First-principles data

Q: What does transition-state theory on rev-vdW-DF2//r2SCAN+rVV10 (no better than guessing on published processes) give for the initial uptake of (cyclopentadienyl)tris(dimethylamido)hafnium with no inhibitor on bare (001)-oriented C54 TiSi2 compared to amorphous SiO2 having 4.1 OH sites per square nanometer (10 Pa precursor partial pressure) (remark: this method missed its lab check on sticking probabilities; first steps on ideal surfaces, not a film's selectivity; one patch of a glass that a learned potential made; the slab has a lower form; this approach missed its lab check on selectivity; uptake on TiSi2(001) may be too high)?
A: The base-10 logarithm of the TiSi2(001)-to-SiO2 uptake rate ratio at 150 °C is 0.0 and the base-10 logarithm of the TiSi2(001)-to-SiO2 uptake rate ratio at 250 °C is -0.1.